DFT results

r²SCAN+rVV10 gives rock salt Al0.75Sc0.25N with Zn on 12.5% of the cation sites and compensating vacancies on 4.17% of the N sites (stress-free, one quasi-random Al30Sc12Zn6N46 cell) a CN_eff(N) of 5.7 and an average length of bonds to N of 2.078 Å. PBEsol gives the band of the in-plane vibration of H bonded to three Ru (the lower in wavenumber of 2 such; 26 modes per cell) on Ru(0001), with a full layer of H in fcc hollows (cell area 1.0 nm²) (remark: not checked against measurements) an IR intensity per cell from the dynamic dipole normal to the surface of 0.0 km/mol. B2GP-PLYP-D3(BJ)//ωB97X-D3(BJ) predicts that the gas-phase dissociation GeMeBr3 → GeMeBr2 + Br (remark: not checked against measurements) has a bond dissociation energy D_0 of 3.36 eV. LAK on r²SCAN geometries gives 3C-SiC (F-43m) with Sb on 1.56% of the Si sites (7.6×10²⁰ cm⁻³) (periodic array of neutral dopants, at the undoped r2SCAN lattice, no spin-orbit coupling) (remark: not checked against measurements) an electron Fermi energy (EF − Ec) with the donors replaced by host atoms and their electrons compensated by jellium of 0.411 eV. r²SCAN on r²SCAN+rVV10 geometries gives a C atom (bonded to O and 2 C; one of 6 alike) of gaseous tris(acetylacetonato)cobalt (Co(acac)3) (isolated molecule) a Bader atomic charge q(C) in the electronic ground state of 0.73 e and a C Bader charge (core-hole state, incl. hole charge) of -0.36 e. ωB97M-V//ωB97X-D3(BJ) predicts that the gas-phase dissociation InH2(NHMe)⁻ → InH2 + NHMe⁻ (remark: not checked against measurements) has a 0 K dissociation energy of 2.89 eV. r²SCAN+rVV10 gives the reaction O(surface) + 2 HF(g) → 2 F(surface) + H2O(g) on originally bare rutile-type TiO2(110) slab with 7.8 O nm⁻² removed and 2 F added in place of each (1.15 nm² surface cell) (remark: not checked against measurements; a rebuilt layer, which a real surface needn't reach; sensitive to the slab's thickness) an average ΔE of reaction over the coverage range from zero to the present coverage of -1.42 eV and a mean ΔE_rxn from 5.2 nm⁻² up to this coverage of -1.14 eV. HSE06 predicts that a P atom (bonded to 4 In at 2.55 to 2.56 Å; 2.3 Å into the InP from the interface) in a stack of pseudomorphic In0.5Ga0.5As/InP(001) (remark: one small model of the interface; the alloy is an ordered stand-in) has a q_P (IAO, ground state) of -0.32 e. scalar-relativistic r²SCAN predicts that an isolated pair of neutral Kr and Ru atoms (lowest electronic state found, head-on collision, by centre-of-mass energy) (remark: not checked against measurements) has a minimum approach distance at an energy of 1000 eV of 0.647 Å and a minimum approach distance at an energy of 3000 eV of 0.4639 Å. PBE0-D3(BJ) gives the gas-phase reaction Te(SiH3)2 → Te(SiH3) + SiH3 (remark: spin-orbit coupling is treated only roughly) a bond dissociation energy at 298 K (as an enthalpy) of 261.6 kJ/mol and an entropy of reaction, ΔS_rxn (T = 298 K, P = 1 bar) of 149 J/(mol K). harmonic transition-state theory on rev-vdW-DF2 gives the reaction MoO(NH)Cl* → MoO(HCl)N* on Mo/N-terminated β-Mo2N(001) (remark: this method missed its lab check on barriers) a log10 of the rate constant of the forward reaction in s⁻¹ at 200 °C of -11.7, a log10 of the rate constant of the forward reaction in s⁻¹ at 300 °C of -7.2, a log10 of the rate constant of the forward reaction in s⁻¹ at 400 °C of -4.0 and a log10 kr (s⁻¹) for the reverse reaction at 300 °C of 8.9. ωB97M-V//ωB97X-D3(BJ) predicts that the gas-phase dissociation PtHMe3⁺ → PtMe3⁺ + H (remark: not checked against measurements) has a 0 K dissociation energy of 1.13 eV. B2GP-PLYP-D3(BJ)//ωB97X-D3(BJ) predicts that gaseous SiF2(OH)2 (name: difluorodihydroxysilane) (remark: not checked against measurements) has an IP_vert of 13.13 eV and an IP_ad of 12.04 eV. PBE0-D3(BJ) predicts that the gas-phase reaction W(O)Et4 → W(O)Et3 + Et has a bond dissociation energy at 298 K (as an enthalpy) of 170.0 kJ/mol and an entropy of reaction, ΔS_rxn (T = 298 K, P = 1 bar) of 231 J/(mol K). RPBE//rev-vdW-DF2 predicts that direct dissociation of CH* to adsorbed C and adsorbed H over Co(0001) has an activation barrier relative to the adsorbed reactant of 1.20 eV. HISS gives interstitial Pt in 4H-SiC (P63mc) (M_tot = 0 μ_B at q = +2, M_tot = 1 μ_B at q = +1) (remark: this method missed its lab check) a (2+/+) level relative to the valence band maximum of 0.91 eV and a (2+/+) level's depth below the conduction band minimum of 2.77 eV. r2SCAN predicts that interstitial Pd in ZrO2 (P42/nmc) has a QTAIM charge of the Pd atom with the defect in the +4 charge state of 1.36 e, a QTAIM charge of the Pd atom with the defect in the +1 charge state of 0.51 e and a QTAIM charge of the Pd atom with the defect in the 0 charge state of 0.14 e. HSE06 on r²SCAN geometries gives a Ga atom (bonded to 4 O; 3.01 Å from the defect) at interstitial H (charge -1; as H on metal; nearest metals In at 1.8 Å, In at 2.8 Å, Ga at 3.0 Å, Zn at 3.2 Å and In at 3.3 Å) in low-density non-crystalline InGaZnO4 (mass density 5.24 g/cm³) (remark: such values missed their lab check; a learned potential made the glass; usually not the lowest form at this charge; includes a lasting rearrangement of the glass) a ⁷¹Ga quadrupolar coupling constant C_Q of -21.9 MHz. ωB97M-V//ωB97X-D3(BJ) gives ion-pair production in the gas phase (e + HC3N → C2H⁺ + CN⁻ + e) (parent molecule: cyanoacetylene) (remark: not checked against measurements) a 0 K thermochemical threshold energy of 14.14 eV. PBEsol ΔSCF on r²SCAN geometries gives an O atom (bonded to 2 Ta at 2.16 to 2.23 Å and 2 Hf at 2.22 to 2.31 Å; 1.8 Å from the defect's centre; 1.9 Å into the amorphous HfO2 from the electrode's outer plane) at an O vacancy (2.0 Å into the amorphous HfO2 from the electrode's outer plane) in a stack of a-HfO2 between two TaN(001) contacts (4.8 extra O/nm²) (remark: atoms' shifts narrowly missed their lab check; one small model of the interface; the stack has a lower, rebuilt form; includes a wider rearrangement of the stack; atoms move off their sites; a lower structure may be missing) a change in the same atom's O 1s binding energy on introducing the defect of 0.10 eV, an initial-state contribution to the O 1s core-level shift relative to the same atom without the defect of 0.28 eV and a final-state contribution to the O 1s core-level shift relative to the same atom without the defect of -0.18 eV. a collision-limit estimate on ωB97M-V//PBE0-D3(BJ) predicts that the gas-phase reaction Hf(NHtBu)(OMe)3 → Hf(OMe)3 + NHtBu (remark: not checked against measurements) has a maximum possible log10 k∞ at 200 °C, k∞ in s⁻¹ of -23.8, a maximum possible log10 k∞ at 300 °C, k∞ in s⁻¹ of -15.8 and a maximum possible log10 k∞ at 400 °C, k∞ in s⁻¹ of -10.2. r²SCAN on HSE06 geometries predicts that Ag at a substitutional site in diamond cubic Si (charge -1, spin 1, about C3v symmetry, nucleus: Si with 3 Si at 2.32 Å and 1 Ag at 2.41 Å, 2.41 Å from the atom with the most spin) (remark: the ground state is unsure; rough, as it's sensitive to the k-mesh; the isotropic part lacks core polarization) has an isotropic hyperfine constant a(²⁹Si) of 11.9 MHz and a b(²⁹Si) (A∥ = a + 2b) of 0.42 MHz. ωB97M-V//ωB97X-D3(BJ) predicts that the gas-phase dissociation Zn(NEt2)⁺ → Zn + NEt2⁺ (rearranged) (remark: not checked against measurements; the ion is at best metastable) has a 0 K dissociation energy of -1.62 eV. r²SCAN+rVV10 predicts that Ti adatom on free-standing 1H-WS2 monolayer with a W monovacancy (initial adsorption site, periodic layer of 80 atoms per supercell) (remark: the spin state depends on the k-mesh) has a HOMO energy relative to the vacuum level on the atom's side of -5.82 eV and an ε_LUMO relative to E_vac on the atom's side of -5.61 eV. r²SCAN+rVV10 predicts that Pca2₁ HfO2 with 6.25% Al on cation sites, compensated by vacancies on 1.56% of O sites ((001) film, +2% epitaxial strain, one Hf30Al2O63 SQS supercell) has a CN_eff(Al) of 4.8, an average length of bonds to Al of 1.895 Å, a CN_eff(Hf) of 6.4, an average length of bonds to Hf of 2.130 Å, a CN_eff(O) of 3.2 and an average length of bonds to O of 2.113 Å. r²SCAN with spin–orbit coupling + Boltzmann transport with a constant mean free path gives ZrNiSb (Pnma) (crystal structure from r2SCAN, cell edges b, a, c in order of increasing length) (remark: the same calculation in r2SCAN missed its lab check) a Hall carrier concentration nH at 295 K (from the magnitude of the mean RH) of 1.74 ×10²² cm⁻³ and a μ_Hall/ℓ (T = 295 K, MFP ℓ in nm) of 1.66 cm2/V·s. PBEsol predicts that chemical (antisite) disorder in MoSi2 (I4/mmm) (long-range order parameter S = 0.90, with 1 fully ordered and 0 fully disordered) has a density of 6.25 g/cc and a ΔV/V0 vs. the defect-free crystal with equal site count (uncertainty ≥ 0.5 percentage points) of 1.5 %. RPBE + a Boltzmann size-effect model predicts that L12 MgAg3 (Pm-3m) (averaged over orientations, single crystal with fully diffuse surfaces) (remark: not checked against measurements; its bulk resistivity comes from a calculation that missed its lab check) has an electrical resistivity as a 5 nm thin film at 295 K of 11.0 μΩ-cm, an electrical resistivity as a 10 nm thin film at 295 K of 7.42 μΩ-cm, an electrical resistivity as a 20 nm thin film at 295 K of 5.41 μΩ-cm and an electrical resistivity as a 50 nm thin film at 295 K of 4.09 μΩ-cm. PBE0-D3(BJ)//ωB97X-D3(BJ) predicts that the gas-phase ion-pair formation e⁻ + PtMe3 → PtMe2⁺ + CH3⁻ + e⁻ (remark: not checked against measurements) has a 0 K thermochemical threshold energy of 9.69 eV. DD-r²SCAN gives a Hg-for-Si substitution in α-quartz SiO2 (P3221) (spin state with total moment 0 μB for defect charge 0 and 1 μB for defect charge -1, metastable form of the defect at charge 0) a (0/−) level relative to the valence band maximum of 3.55 eV and a (0/−) level's depth below the conduction band minimum of 7.03 eV. ωB97X-D3(BJ) predicts that gaseous GaH(OH)2 (name: hydridodihydroxogallium) has a Ga Hirshfeld charge of 0.58 e, a Hirshfeld atomic charge of the terminal H on the Ga centre of -0.10 e and a Hirshfeld q(OH) per ligand of -0.25 e. ωB97M-V//ωB97X-D3(BJ) predicts that the gas-phase dissociative electron attachment e⁻ + SiHClI2 → SiHClI⁻ + I (remark: not checked against measurements) has a 0 K thermochemical threshold energy of 0.34 eV.